## KHgPuSe3 (Cmcm)
r2SCAN+rVV10 results
energy of formation: -1.29 eV per atom

## Ca3Gd4O9 (R3)
DFT (r2SCAN) results
elastic constant (C11): 189 GPa
elastic constant (C12): 101 GPa
elastic constant (C13): 63.1 GPa
elastic constant (C33): 227 GPa
elastic constant (C44): 30.0 GPa
elastic constant (C14): 8.2 GPa

## MnAl (I41/amd)
DFT (r2SCAN) results
site moments (Mn): 3.17 μB
site moments (Al): -0.14 μB
measured: MnAl (τ, P4/mmm): ordered moment 1.94 μB (for Mn)

## Mn2FeGe (F-43m)
DFT (r2SCAN) results
absorption of a small sphere in water (400 to 700 nm): 12 μm²/μm³
absorption of a small sphere in water (700 to 1350 nm): 4.7 μm²/μm³

## TmFe2O4 (C2/m)
r2SCAN+U results
colour CIELAB (L*): 41
colour CIELAB (a*): 3
colour CIELAB (b*): -1
colour CIELAB (C*): 3

## Co2Mn3Fe(PO4)6 (P1)
r2SCAN+U results
electron mass (at 3° from [101]): 0.79 m_e
electron mass (at 3° from [10−1]): 1.0 m_e

## K2EuF6 (Immm)
DFT (r2SCAN) results
other spins edge below the valence band top: 0.16 eV
other spins edge above the conduction band bottom: 3.84 eV

## Pd6CuGa2 (P42/mnm)
DFT (r2SCAN) results
states at the Fermi level: 0.40 per eV per atom

## Ba8AuZn2 (C2/m)
DFT (r2SCAN) results
magnetisation: 0.014 T
spin polarisation at Fermi level: -16 %

## Cs2NaTlI4 (P2/m)
r2SCAN+rVV10 results
field gradient Vzz (Na): 0.174 ×10²¹ V/m²
field gradient's asymmetry (Na): 0.08
quadrupole coupling size (Na): 0.439 MHz
highest NQR line (Na): 0.220 MHz
field gradient Vzz (Tl): 3.35 ×10²¹ V/m²
field gradient's asymmetry (Tl): 0.58

## Ti4Ga3 (P6/mmm)
DFT (r2SCAN) results
states at the Fermi level per eV per atom of its element (Ti 3d): 0.56
states at the Fermi level per eV per atom of its element (Ga 4s): 0.010
states at the Fermi level per eV per atom of its element (Ga 4p): 0.070

## La2W3Si4 (P21/c)
DFT (r2SCAN) results
interband ε2 (0.5 eV): 69
interband ε2 (0.75 eV): 41
interband ε2 (1 eV): 34
interband ε2 (1.25 eV): 27
interband ε2 (1.5 eV): 22
interband ε2 (2 eV): 19